First-principles data

TaAuCu (P-6m2) was studied in DFT (r2SCAN), where its resistivity ρ at 300 K equals 15.3 micro-ohm cm.

Within rev-vdW-DF2, W₃SSe₅ (P3m1) (on the lattice of Zr3SSe5) is found to have a density of states within about 0.2 eV of the Fermi energy of 0.657 states/eV per atom.

Au₃Sn₆BiSb₂ (C2/m) (+1.5% uniaxial strain along [001]) was studied in HISS, where its density of states within about 0.4 eV of the Fermi energy equals 0.378 states/eV per atom, its energy relative to the unstrained structure equals 0.857 meV atom⁻¹ and its tension-positive uniaxial stress equals 0.525 GPa.

CaMg2Ag2 (I4/mmm) (+1% biaxial strain in the (100) plane) was studied in DFT-PBEsol (remark: doubtful: the k-mesh, or the interpolation on it, may be too coarse), where its energy relative to the unstrained structure equals 0.890 meV atom⁻¹ and its average of the two in-plane principal stresses (tension taken as positive) equals 0.554 GPa.

Mn2PtGe (P4/mmm) (-3.6% uniaxial strain along [100], other dimensions held) was studied in SevenNet-0 (machine-learned potential), where its energy relative to the unstrained structure equals 8.855 meV atom⁻¹ and its tension-positive uniaxial stress equals -5.081 GPa.

HfPt₃S₈ (P-3m1) (+3% biaxial strain in the (0001) plane) was studied in rVV10 (remark: without LO-TO splitting), where its highest Γ-point phonon frequency equals 311 1/cm.

ZnAg2SiTe4 (I-42m) was studied in DFT (r2SCAN), where its volume equals 30.0 Å³ per atom.

Within HSEsol, Cu₃PtNi₂ (P3m1) is found to have a calculated Eg of 0.00 eV.

Sr₂NiP (Amm2) was studied in DFT (r2SCAN), where its ρ equals 4.332 g/cm^3, its mean nearest-neighbour (NN) spacing equals 2.634 Å, its a equals 4.199 Å, its lattice constant b equals 4.525 Å, its c equals 10.69 Å and its mean distance between the strontium site and the 13 closest atoms equals 3.481 Å.

I₂Br (C2) (+3% uniaxial strain along [010]) was studied in HSE12s+SOC, where its calculated Eg (direct) equals 2.120 eV.

SnGe6Si (P3m1) (at 1.5 GPa) was studied in DFT (r2SCAN), where its volume equals 23.4 Å³ per atom.

Within DFT-PBEsol, GeSiC (P3m1) (at 9 GPa) is found to have a volume of 12.9 Å³ per atom.